LaCdGa$_{2}$Al$_{4}$ (space group P4/mmm) by BEEF-vdW -> DOS within ~0.4 eV of E$_{F}$ 0.396 states/eV per atom
TiSi$_{7}$C$_{8}$ (space group Cm), neutral V$_{C}$ (site 1 of 8), 32 atoms per supercell, pure elements as reference by DFT (PBEsol) -> E$_{f}$ 3.85 eV
chalcopyrite zinc silicon arsenide (space group I-42d), Co$_{Si}$, substitution level 1/10 by DFT (r2SCAN) -> total spin moment per cell 1 μB, largest local spin magnetic moment μ$_{spin}$ 1.496 μB
MgGa$_{2}$HfO$_{6}$ (space group R3) by MACE-MPA-0 (machine-learned potential) -> elastic constant C$_{44}$ 61.80 GPa, Poisson's ratio ν$_{H}$ in the Hill approximation 0.307, longitudinal sound speed in the polycrystalline material 6.132 km/s, v$_{t}$ (polycrystal) 3.237 km/s, Debye temperature (elastic) 486.8 K
Hf$_{4}$MoPd$_{3}$ (space group P4/mmm), (110)-oriented surface, d$_{slab}$ = 9.2 Å by DFT (r2SCAN) -> mean nearest-neighbour (NN) spacing 2.724 Å, height difference between the highest and lowest nuclei in the film 7.167 Å, minimum atomic pair distance r$_{min}$ 2.645 Å
CsHSe (space group R3m), neutral H$_{i}$, calculated in a cell of 36 atoms by RS-DDH -> computed energy separation between the highest filled and lowest empty states 3.146 eV, total spin moment per cell 1 μB, largest local spin magnetic moment μ$_{spin}$ 0.519 μB
Fe$_{5}$Rh (space group C2/m) by DFT (PBEsol) -> bulk elastic modulus 192 GPa
Al$_{2}$AsSb (space group Pmc2$_{1}$), (010)-oriented surface, d$_{slab}$ = 14.4 Å by DFT-LDA -> E$_{surf}$ 0.66 J/m2